Simulation summary

breaking of the Si-C bond in a cluster model of SiC or SiCO, SiF3-CH(SiH3)2, by H2O in the aqueous phase, associative mechanism, in pure water, 3 extra water molecules treated explicitly | ωB97M-V/C-PCM//B3LYP-D4 (remark: this method missed its lab check) | Gibbs energy change ΔG for forming the prereaction complex from the separated reactants at 25 °C 24.0 kJ/mol | Gibbs energy of the first transition state relative to the separated reactants (2 Si-O bonds form, 25 °C) 75.7 kJ/mol | ΔG of the adduct intermediate with respect to the separate reactants at 25 °C 42.0 kJ/mol | ΔG of TS2 vs. separated reactants (Si–C cleavage + H transfer, 25 °C) 154.0 kJ/mol | ΔG_PC relative to isolated reactants (T = 25 °C) -34.3 kJ/mol
the reaction SiI2OH* → SiIOH* + I* on Si-terminated tetragonal WSi2(112) | r²SCAN+rVV10//rev-vdW-DF2 (remark: the same calculation in rev-vdW-DF2 missed its lab check; the saddle has no imaginary mode on a rigid slab) | activation energy from the adsorbed reactant 0.03 eV
an isolated pair of neutral Nb and Te atoms, lowest electronic state found, relative to the separate atoms | scalar-relativistic r²SCAN (remark: not checked against measurements) | V(r = 2.4 Å) -3.759 eV
amorphous InGaZnO4 (cooled at 270 K/ps), O atom (bonded to 3 In and 1 Ga; 3.02 Å from the defect) at an O vacancy holding two H (charge +2; as one H on metal and a hydroxyl; the missing O was bonded to 2 In and 1 Ga; nearest metals Ga at 1.8 Å, In at 2.4 Å, Zn at 2.9 Å, In at 3.0 Å and In at 3.7 Å) | r2SCAN (remark: not checked against measurements; a learned potential made the glass; without the cell's charged background, about 0.2 eV higher per unit of positive charge; with the core hole its sign may differ) | O 1s binding energy shift without final-state effects, relative to the O average in the defect-free film 0.59 eV | initial-state contribution to the O 1s binding energy shift, referenced to the same atom with no defect present -0.04 eV
gas-phase cleavage of the parent ion MoF2(OH)⁺ into the fragment ion MoF(OH)⁺ and atomic F | ωB97M-V//ωB97X-D3(BJ) (remark: not checked against measurements) | ΔE of dissociation at 0 K 4.69 eV
non-crystalline SiO2 with 4.1 surface OH groups per square nanometer, RuO4 adsorbed on a full inhibitor layer of 1,2,4-triazole (bound by triazole + OH* → C2H2N3* + H2O; 3.4 per nm²), cell footprint 1.45 nm² | r²SCAN+rVV10 (remark: not checked against measurements; one patch of a glass that a learned potential made; the slab has a lower form) | molecular adsorption energy (negative if bound) -0.54 eV
clean (-111) face of HfO2 in the monoclinic phase, B atom (bonded to 3 Cl, and to O of the surface) of intact adsorbed BCl3, areal coverage of 0.76 per square nanometer | r²SCAN ΔSCF on r²SCAN+rVV10 geometries (remark: its lab check passed, but had no case like this) | B 1s XPS binding energy referred to the vacuum level of the surface before adsorption and calibrated to a single measured peak 197.89 eV
O-site vacancy in 5:1 In:Zn amorphous oxide (cation atomic ratio), simulation cell of 174 atoms, sample ID 1 | DD-PBE0 + transition-state theory with r²SCAN prefactors (remark: a learned potential made the glass; not checked against measurements) | log10(D [cm²/s]) (q = +2, T = 100 °C) -18.2 | log10(D [cm²/s]) (q = +2, T = 200 °C) -14.7 | log10(D [cm²/s]) (q = +2, T = 300 °C) -12.4 | log10(D [cm²/s]) (q = +2, T = 400 °C) -10.9
In-Ga-Zn oxide (amorphous, 1:2:1 metal atomic ratio), O atom (bonded to 1 Ga and 2 Zn; 3.26 Å from the defect) at an O vacancy holding one H (charge -1; as H on metal; the missing O was bonded to 1 Ga and 3 Zn; nearest metals Zn at 1.7 Å, Zn at 1.8 Å, Zn at 2.3 Å, Ga at 2.8 Å and In at 3.5 Å) | LAK on r²SCAN geometries (remark: such values missed their lab check; a learned potential made the glass; metals trap two of the electrons, and in HSE06 such forms are almost never as stable as charge +1) | ¹⁷O C_Q 3.57 MHz
SbH⁺ + Cl + 2e⁻ channel in electron ionization of gaseous SbHCl | r²SCAN-D4//ωB97X-D3(BJ) (remark: not checked against measurements) | E_th (thermochemical, 0 K) 12.02 eV
C in place of one Ti atom 2.2 Å below the TiN(100) surface, C relaxes off the site | BEEF-vdW on rescaled rev-vdW-DF2 geometries (remark: the same calculation in rev-vdW-DF2 missed its lab check on pure metals; metastable, as a structure with a displaced host atom lies over 1 eV lower; reference state: run without spin, though it may be magnetic) | segregation energy E_seg with respect to the same type of site at a depth of 4.2 Å (negative if this site is favoured) -0.08 eV
polar o-Hf0.5Zr0.5O2 with 6.25% of the cations replaced by Ca and 3.12% of the O sites left vacant as compensation, (111) film, 0% biaxial strain, Hf15Zr15Ca2O62 SQS cell, single domain, axis 1 = long axis, axis 3 ∥ P (fluorite reference) | LDA (remark: not checked against measurements) | e33 -1.24 C/m2 | e31 -0.39 C/m2 | e32 -1.44 C/m2 | e15 -0.03 C/m2 | e24 0.69 C/m2
first transition state in the aqueous cleavage of the Si-N bond of Si(OH)F2-NHSiH3 (a cluster model of silicon nitride) by HF with H3O⁺, 3 further explicit waters, etchant at 1 mol/L, its parts already together, associative path; at this point: Si-F forms and 2 H transfers | B3LYP-D4/C-PCM | internuclear distance of the scissile Si–N bond to the leaving group 1.688 angstrom | imaginary-mode frequency ν_i (magnitude) 190 cm⁻¹ | length of the forming Si–F bond 2.265 angstrom | bond angle between the attacking and departing groups 81 deg
tellurium-doped HfO2 in the polar Pca2_1 phase, Te on 12.5% of cation sites, zero pressure, single Hf28Te4O64 SQS realization, uniform (no nucleation or domain walls) switching through the tetragonal phase | r²SCAN+rVV10 (remark: the tetragonal structure is distorted) | mean anion–cation relative displacement 0.528 angstrom | Z* of an anion averaged over its travel -1.74 e
In-Ga-Zn oxide (amorphous, 2:2:1 metal atomic ratio), Ga atom (bonded to 4 O; 2.73 Å from the defect) at interstitial H (charge +1; as a hydroxyl; nearest metals In at 2.6 Å, Ga at 2.6 Å, In at 2.7 Å, Ga at 2.7 Å and Ga at 3.0 Å) | r2SCAN (remark: such values missed their lab check; a learned potential made the glass) | C_Q (e²qQ/h) of ⁷¹Ga -12.6 MHz | quadrupole asymmetry parameter η 0.24
the aqueous cleavage of the Al-O bond of Al(OH)F(H2O)-OAl(OH)2(H2O) (a cluster model of Al2O3) by H2O2 (keeping its O-O bond), 3 further explicit waters, etchant at 1 mol/L, a path on which the metal first binds the new group | PBE0-D3(BJ)/SMD//B3LYP-D4 (remark: this method missed its lab check; the change with temperature is unreliable; the metal has fewer neighbors than in many solids, so may react far more easily than its film; the metal may hold too few waters; ωB97M-V's barriers on metals are below measured ones; forms with a further bridge, which can be much lower, were left out) | log10 of the Eyring rate constant per bond (s⁻¹) at 80 °C and 1 M etchant 6.8
non-crystalline Al2O3 with 7.2 surface OH groups per square nanometer, bis(ethylcyclopentadienyl)ruthenium adsorbed on a full inhibitor layer of (dimethylamino)trimethylsilane (bound by SiMe3(NMe2) + H* → SiC3H9* + C2H7N; 2.7 per nm²), cell footprint 1.11 nm² | r²SCAN+rVV10 (remark: not checked against measurements; one patch of a glass that a learned potential made; the slab has a lower form) | molecular adsorption energy (negative if bound) -0.76 eV
bare Mo(110), reaction Ru(tmm)(CO)3 → Ru(tmm)(CO)2* + CO* (Ru(tmm)(CO)3 = tricarbonyl(trimethylenemethane)ruthenium) at a full inhibitor layer of acetic acid (bound by AcOH → C2H3O* + O* + ½ H2; 3.9 per nm²), 1.54 nm² cell, gas at 10 Pa | transition-state theory on r²SCAN+rVV10 (remark: not checked against measurements; from a constrained structure, not a true saddle; the product can fall back, so it assumes a further step that takes 1 s; with estimated vibrations) | log10 of the site-normalised net rate (s⁻¹) at 150 °C, parallel reactions not considered -7.4 | log10 of the site-normalised net rate (s⁻¹) at 250 °C, parallel reactions not considered -7.8 | log10 of the site-normalised net rate (s⁻¹) at 350 °C, parallel reactions not considered -9.0
AlN, lead atom occupying an aluminum lattice site (Pb_{Al}) | HSE06 (remark: spin-orbit coupling matters here, and is left out; a charge may not be stable; the host's gap may be too narrow; this method missed its lab check) | donor level (1+/0) above E_v 3.48 eV | donor level (1+/0) below E_c 2.12 eV | acceptor level (0/1-) above E_v 3.62 eV | acceptor level (0/1-) below E_c 1.98 eV
gas-phase dissociation ZnCl(Me-amd) → Zn(Me-amd) + Cl, Me-amd: N,N'-dimethylacetamidinato | PBE0-D3(BJ)//ωB97X-D3(BJ) (remark: not checked against measurements) | D_0 4.62 eV
ZrHfO4 [#7], copper atom occupying a hafnium lattice site (Cu_{Hf}), total magnetization (μB): 4 for q = +1, 3 for q = 0 | HSE06 (remark: one charge is never the lowest (negative U); the same atoms are lower as another defect; the spin is unsure; such values missed their lab check) | ħΩ (charge +1, +1/0 configuration coordinate) 27 meV | reorganisation energy λ for q = 0, starting at the q = +1 equilibrium geometry 0.94 eV | electron–phonon coupling strength (Huang–Rhys factor) in charge state 0, from the geometry of charge state +1 27 | ħΩ (charge 0, +1/0 configuration coordinate) 28 meV | 0 K emission peak width (FWHM) for capture of a CBM electron by the +1 charge state 0.46 eV
borophosphosilicate glass with three B and two P to 14 Si (modelled as Si28B6P4O75), reaction P=O + H2O → P(OH)-OH of one molecule with one P=O bond, at one 1.46 Å bond picked for a low product, with the attacked P bonded to 4 O, and the double bond's O to 1 P | r²SCAN+rVV10 (remark: this method missed its lab check on reaction energies; the glass is a bond-switching model; other bonds change too) | net reaction energy E_rxn (reference: molecule in vacuum and empty glass matrix, negative values favorable) -0.84 eV
In-Ga-Zn oxide (amorphous, 4:2:3 metal atomic ratio), Zn atom (bonded to 4 O; to 5 O without the defect; 2.10 Å from the defect) at an O vacancy holding two H (charge +2; as one H on metal and a hydroxyl; the missing O was bonded to 3 In and 1 Zn; nearest metals In at 2.0 Å, Zn at 2.1 Å, In at 2.3 Å, In at 2.7 Å and Ga at 3.1 Å) | LAK on r²SCAN geometries (remark: such values missed their lab check; a learned potential made the glass) | ⁶⁷Zn C_Q -28.9 MHz
one Cd atom on free-standing graphene with a four-atom hole (one C and its three neighbours) | HSE06+rVV10 on r²SCAN+rVV10 geometries (remark: the same calculation in r2SCAN+rVV10 missed its lab check; the saddle is unconfirmed) | saddle-point energy for passing through, measured from the free-atom limit 1.15 eV | relative energy of the pass-through transition state (zero: adatom on pristine sheet) 1.32 eV